When AsCsSe₄Sr (P2₁) is calculated with r²SCAN+rVV10, the κ_ph,a (300 K, r2SCAN BTE) is 0.44 W/m-K, the b-axis κ_l at T = 300 K obtained by solving the BTE with the r²SCAN functional is 0.64 W/m-K, the c-axis κ_lat at 300 K from first-principles Boltzmann transport (r²SCAN) is 0.43 W/m-K, the phonon MFP at 50% of cumulative κ_L at 300 K from the Boltzmann transport equation with r2SCAN is 11.2 nm, the average lattice thermal conductivity κ_L at 300 K without isotope scattering (Boltzmann transport equation, r2SCAN) is 0.50 W/m-K and the four-phonon contribution to the total scattering rate of heat-carrying phonons at 300 K (BTE, r2SCAN) is 11.1 %.

When As₂SeTa₃ (P6̄2m) is calculated with r²SCAN+rVV10, the density is 12.38 g/cc, the cohesive energy of the solid is 6.26 eV/atom and the DOS at E_F is 0.44 per eV per atom.

We ran r²SCAN+rVV10 on CsIn2SbAs (Pnma) and found that its rigidity modulus is 19 GPa and its E is 49 GPa.

When K3AgAl4O8 (P21/c) is calculated with HSE06 hybrid DFT, the calculated minimum direct band gap is 3.86 eV.